DFT results

formula	system	theory	remark	log10 of the rate of crossing the barrier in s⁻¹ (from the gas at 1 Torr, per free site, 150 °C)	log10 of the rate of crossing the barrier in s⁻¹ (from the gas at 1 Torr, per free site, 250 °C)	log10 of the rate of crossing the barrier in s⁻¹ (from the gas at 1 Torr, per free site, 350 °C)	log10 of the rate constant of crossing the barrier in s⁻¹ (from the adsorbed state, 150 °C)	log10 of the rate constant of crossing the barrier in s⁻¹ (from the adsorbed state, 250 °C)	log10 of the rate constant of crossing the barrier in s⁻¹ (from the adsorbed state, 350 °C)
(100) surface of HfF4	ligand transfer F* + HCl → Cl* + HF, which hands Cl to a top Hf atom (originally bonded to 6 F), 1.52 nm² slab cell	transition-state theory on HSE06-D3(BJ)//r2SCAN+rVV10	r2SCAN+rVV10 missed its lab check on barriers; the products lie above the transition state	2.3	2.3	2.3	6.4	7.6	8.4